Computed values

crystal	space group	system	theory	remark	result
Nb	Im-3m, no. 229	vacancy-mediated molybdenum diffusion, on the Nb sublattice, in a pair with one Nb vacancy	DFT-r2SCAN	-	net Bader charge of the Mo atom in the transition state -0.54 e; transition-state molybdenum magnetic moment 0.0 Bohr magnetons; defect relaxation volume in the saddle-point configuration -10.2 Å3; minimum Mo-Nb distance at the transition state 2.76 Å
an extra Mo atom in amorphous Nb2O5	-	charge +5, mean over cells' lowest sites	DFT-r2SCAN	a learned potential made the glass	Bader partial charge of molybdenum 2.58 e; total magnetic moment 1 Bohr magnetons